| Compound | Space group | System | Theory | Remark | Result |
|---|---|---|---|---|---|
| surface reaction H2O(ads) + I(ads) → HI(ads) + OH(ads) on Co/Si-terminated CoSi2(110) | - | - | harmonic transition-state theory on r2SCAN+rVV10//rev-vdW-DF2 | the same calculation in rev-vdW-DF2 missed its lab check on barriers | log10 of the forward rate constant in s⁻¹ (200 °C, per site at unit coverages) 5.0; log10 of the forward rate constant in s⁻¹ (300 °C, per site at unit coverages) 6.1; log10 of the forward rate constant in s⁻¹ (400 °C, per site at unit coverages) 6.9; log10 of the backward rate constant in s⁻¹ (300 °C, per site at unit coverages) 11.2 |
| O interstitial near the amorphous HfO2/amorphous In2O3 interface | - | at a depth of 2.5 Å in amorphous HfO2 from interface 1, bonded to 2 Hf + 1 O for q = +2 and to 3 Hf for q = -2 | HSE06 hybrid DFT | one site in one model; the defect moves or rebonds away from this site; this method missed its lab check | isotropic O-17 hyperfine coupling of the atom with the most spin (charge state -1) -50.4 MHz |
| fluorine–oxygen-vacancy complex in the vicinity of the Ge(001)–Al2O3 interface | - | 0.4 Å into amorphous Al2O3 from interface 1, the upper Ge(001) face against Al2O3 | r2SCAN meta-GGA | one site in one model; includes a wider rearrangement of the stack; its depth differs with its charge; the same calculation in HSE06 missed its lab check | transition level above valence band of Ge (+1/-1) 0.16 eV |
| Co(0001) (clean surface) | - | C atom (bonded to 3 H and C; one of 2 alike) of intact adsorbed iPrOH, at a coverage of 1.19/nm² | r2SCAN ΔSCF on r2SCAN+rVV10 geometries | not checked against measurements | initial-state part of the C 1s shift (relative to C bonded to 3 H and C in gaseous iPrOH, a mean over 2 such atoms, after adding the adsorbate-free surface's work function) 1.18 eV |
| zinc-blende GaP | F-43m | N_P–Si_Ga center, C3v-symmetric defect, net charge 0 | PBEsol at r2SCAN's lattice | - | bond length N-Si (at the defect, 64-site cell, one k-point) 1.847 Å |
| S-covered Ge(100) at 9.4 S atoms/nm², starting from the clean p(2×2) buckled-dimer surface | - | reaction S(g) → S(surface), 1.28 nm² supercell | rev-vdW-DF2//r2SCAN+rVV10 | r2SCAN+rVV10 missed its lab check on metals; a rebuilt layer, which a real surface needn't reach | mean reaction energy (from zero up to this coverage) -4.02 eV |
| gas-phase dissociative electron attachment e⁻ + MoCl(NCMe)2 → Mo(NCMe)2 + Cl⁻ | - | NCMe: acetonitrile | r2SCAN-D4//ωB97X-D3(BJ) | not checked against measurements | thermochemical threshold energy at 0 K 1.17 eV |
| indium zinc oxide (amorphous, 1 In per 2 Zn) | - | Zn atom (neighbours O at 1.95, 1.96 and 1.98 Å; nearest metal Zn at 2.64 Å; 2.03 Å from the defect) at an O vacancy holding one H (charge 0; as H on metal; the missing O was bonded to 1 In and 3 Zn; nearest metals Zn at 2.0 Å, Zn at 2.3 Å, Zn at 2.3 Å, In at 2.4 Å and Zn at 2.7 Å) | LAK on r2SCAN geometries | a learned potential made the glass; it may ionize in a larger cell; this form is never the stable one in HSE06 | net s spin on the atom (in its PAW sphere) 0.051 electrons; net p spin on the atom (in its PAW sphere) 0.054 electrons; net d spin on the atom (in its PAW sphere) 0.010 electrons |